Computed values

According to WC, B1 barium oxide (001) (8.2 Å film) has an electron affinity of 0.3 eV. Experimentally, BaO (Fm-3m) has an electron affinity of 1 eV.

At the bond-order (force field) level, rhombohedral Cd5SeTe4 (010) [R3m, rhombohedral] (9.3 Å film) shows a surface energy of 0.6 J/m2.

At the r2SCAN+D3(BJ) level, an atomically thin sheet of monoclinic W2MoS6 [Cm, monoclinic] (1 layer) shows an ionization energy of 6.0 eV.

At the r2SCAN meta-GGA level, the (100) surface of tetragonal HfSiSe (hafnium silicon selenide) [P4/nmm, tetragonal] (7.2 Å film) shows a calculated smallest direct gap of 0.184 eV.

According to GGA-PBEsol, rhombohedral GaInAl2O6 [R3, rhombohedral] (remark: doubtful) has a hole mass (harmonic mean over directions) of 1.674 m_e.

According to GGA-PBE, monoclinic NbTaN2 [C2, monoclinic] has a density of 11.45 g/cm³, a mean distance to the nearest neighbour of 2.219 Å, a lattice constant a of 4.121 Å, a lattice constant b of 10.31 Å, a lattice constant c of 6.516 Å and a β of the conventional cell of 108.4 °.

At the DFT-LDA level, the (111) surface of diamond-cubic Ge [Fd-3m] (10.0 Å film, hydrogen-capped) shows an electron affinity of 3.4 eV.

According to CHGNet 0.3.0 (machine-learned potential), L12 Pt3Sc (111) (6.9 Å film) has a surface energy of 1.0 J/m2.

At the MACE-MPA-0+D3(BJ) (machine-learned potential) level, orthorhombic Pb2ZrTiO6 (PZT 50/50) [Amm2, orthorhombic] shows a volume of 14 Å³/atom.

At the r2SCAN meta-GGA level, 2H-vanadium ditelluride [P63/mmc, hexagonal] shows a net magnetic moment of 0.3 μB/atom.

According to GGA-PBEsol, Si substituting for Sb in rhombohedral Sb [R-3m] (1 in 32) has a density of states within about 0.4 eV of the Fermi level of 0.278 states/eV per atom.

According to DFT-LDA, rhombohedral FeBiLaScO6 [R3, rhombohedral] (remark: not the ground state; doubtful) has a hole mass (harmonic mean over directions) of 3.693 m_e.

At the SCAN level, trigonal GaAl2P2As (11-20) [P3m1, trigonal] (7.8 Å film) (remark: doubtful: it includes the strain energy of another functional's geometry) shows a surface energy of 0.9 J/m2.

According to DFT-LDA, trigonal HfSiC2 (11-20) [P3m1, trigonal] (6.7 Å film) has an electron affinity of 2.9 eV.

According to PET-MAD-S 1.6 (machine-learned potential), a neutral Sb-on-Sc antisite in LaScSb [I4/mmm] (30-atom cell, from the pure elements) has a formation energy of -0.2 eV.

According to BLYP, Sn2GeSiO8 [P2/m] (remark: doubtful: it includes the strain energy of another functional's geometry) has a formation energy of -1.7 eV/atom.